Computed values

When orthorhombic Mg₄La₂PtAg(110) (Amm2) (9.7 Å thick) is calculated with r2SCAN, the electron work function is 3.46 eV. We ran PBEsol on tetragonal EuRu₂As₂(101) (I4/mmm) (11.6 Å thick) and found that its average nearest-neighbour interatomic distance is 2.534 Å, its film thickness (nucleus to nucleus) is 10.65 Å and its smallest interatomic separation is 2.339 Å. We ran PBEsol+DMFT on platinum at the ruthenium position (Pt_Ru) in tetragonal Ru₂AlSi (P4/mmm) (substitution level 1/16) and found that its largest long-lived d-shell local moment in the paramagnetic state is 0.042 Bohr magnetons and its instantaneous d-shell moment (maximum over sites) is 1.391 Bohr magnetons. We ran LAK on cubic Ta₃Cr (Fm-3m) and found that its calculated energy band gap is 0.00 eV.